Simulation summary

Within PET-OMAD-S (machine-learned potential), AgCdSb in F-43m is found to have a mean atomic volume of 23 Å^3/atom.
Within PBEsol, the (11-20) Cs2PtCl3I3 surface in R3m (film 4.0 angstroms in thickness) (remark: doubtful: it includes the strain energy of another functional's geometry) is found to have a specific surface energy of 0.1 J/m^2.
Within r2SCAN, the (100) Cu3Al4 surface in C2/m (film 8.8 angstroms in thickness) is found to have a specific surface energy of 1.1 J/m^2.
NaLiCO3 in C2/m was studied in r2SCAN (remark: doubtful), where its m_e* equals 0.69 m0.
Within PBEsol, a slab cut parallel to the (110) plane of MgO (magnesium oxide) (~12 Å thick, outermost Mg replaced by Cu) is found to have a WF of 6.0 eV.
The (11-20) surface of SnGe4Si in P3m1 (6.1 Å film, hydrogen-capped) was studied in PBEsol, where its ionisation energy equals 4.6 eV.
the (100) Hg2ZnTe3 surface in Imm2 (film 9.1 angstroms in thickness) was studied in PBE, where its mean nearest-neighbor separation equals 2.704 Å, its distance between the top and bottom atomic planes of the slab equals 7.399 Å and its minimum atomic pair distance r_min equals 2.616 Å.
the (110) Zr4TaC5 surface in I4/mmm (film 4.6 angstroms in thickness) was studied in rev-vdW-DF2 (remark: doubtful: it includes the strain energy of another functional's geometry), where its specific surface energy equals 2.0 J/m^2.